Calculated properties

When ilmenite-type MnGeO₃ (+2% uniaxial strain along [0001], other dimensions held) is calculated with PBE, the net magnetic moment μ is 0.0 μ_B/atom.
When CoMnSbO₆ (P4₂nm) is calculated with r2SCAN, the net magnetic moment μ is 0.8 μ_B/atom.
When TaCrMoC₃ (P3m1) (-2% biaxial strain in the (0001) plane) is calculated with PBE, the net magnetic moment μ is 0.2 μ_B/atom.
When FeMoSi₂ (P2₁) (+2% biaxial strain in the (001) plane) is calculated with PBEsol, the net magnetic moment μ is 0.1 μ_B/atom.
We ran PBE on KCo₄Ge₂ (I4/mcm) and found that its net magnetic moment μ is 0.7 μ_B/atom.
We ran PBEsol on TaCo₄Al (P-3m1) (spins ferromagnetic) and found that its net magnetic moment μ is 0.3 μ_B/atom.
We ran PBEsol on ZnGd (Pm-3m) and found that its net magnetic moment μ is 3.8 μ_B/atom. Experimentally, ZnGd (Pm-3m) has a saturation moment per atom of 3.35 μB (CsCl type).
We ran LDA on CeLaTa2Se2 (P4mm) (on the lattice of CeLaTa2Te2) and found that its net magnetic moment μ is 0.0 μ_B/atom.
We ran LDA on AlNi (P4/mmm) (on the lattice of AlCu) and found that its net magnetic moment μ is 0.0 μ_B/atom.
When InZn₄VO₇ (P6₃/mmc) is calculated with PBE+U, the net magnetic moment μ is 0.2 μ_B/atom.
When β-Mn₂V₂O₇ (C2/m) is calculated with PBE+U, the net magnetic moment μ is 0.9 μ_B/atom.
We ran PBEsol on CoNiAl₂ (P4/mmm) (+3% biaxial strain in the (001) plane, other dimensions held) and found that its net magnetic moment μ is 0.1 μ_B/atom.
When MnFePtNi (Pmm2) (-0.5% biaxial strain in the (001) plane) is calculated with LDA, the net magnetic moment μ is 0.0 μ_B/atom.
When TiNbO4 (R-3m) is calculated with r2SCAN, the net magnetic moment μ is 0.2 μ_B/atom.
We ran r2SCAN+rVV10 on VW₃Se₄Te₄ (P3m1) and found that its net magnetic moment μ is 0.1 μ_B/atom.
We ran PBE on Hf₄CrSi (P4/mcc) and found that its net magnetic moment μ is 0.0 μ_B/atom.
We ran r2SCAN on Ni (Im-3m) and found that its net magnetic moment μ is 0.6 μ_B/atom. As measured, Ni (bcc, Im-3m) has a saturation moment per atom of 0.52 μB (film, grown on GaAs(100), thickness up to 3.5 nm).
We ran r2SCAN on BaSrNi4O8 (Pmmn) and found that its net magnetic moment μ is 0.3 μ_B/atom.
We ran PBE on RuCo₂ (P-3m1) (remark: not the ground state) and found that its net magnetic moment μ is 1.0 μ_B/atom.
We ran r2SCAN+rVV10 on Mo₂V₂S₇Se (Pm) and found that its net magnetic moment μ is 0.2 μ_B/atom.
When Cs2AuCoF6 (Fm-3m) (on the lattice of Cs2AgCoF6) is calculated with PBE, the net magnetic moment μ is 0.3 μ_B/atom.
We ran PBEsol on TiSi₂C₂Sn (P3m1) and found that its net magnetic moment μ is 0.1 μ_B/atom.
When ScBi₂FeO₆ (R3) (+4.5% shear strain between [11-20] and [0001]) is calculated with PBEsol0 (remark: not the ground state), the net magnetic moment μ is 0.5 μ_B/atom.
We ran PBE on La₂TiBiO₆ (R3) (at 4 GPa) (remark: doubtful: the run may have ended in a false, metastable or unconverged electronic or spin state) and found that its net magnetic moment μ is 0.0 μ_B/atom.